Calculated properties

RPBE + defect scattering theory gives the N interstitial in intermetallic Re2Al in #139 (remark: not checked against measurements) an isotropic average of the dilute-limit defect resistivity per at.% of 15.7 μΩ cm per at.%.

r2SCAN + defect scattering theory gives substitutional F (F_Ti) in the off-centre configuration in titanium silicide TiSi in #62 (remark: not checked against measurements; only the initial slope, as a whole at.% may add far less; another form has nearly the same energy) an isotropic average of the dilute-limit defect resistivity per at.% of 97.0 μΩ cm per at.%, an a-axis residual resistivity per atomic percent in the dilute limit of 106 μΩ cm per at.%, a residual resistivity increase per at.% of defects along [010], dilute limit of 92.5 μΩ cm per at.% and an out-of-plane (c-axis) residual resistivity per at.%, dilute limit of 92.3 μΩ cm per at.%.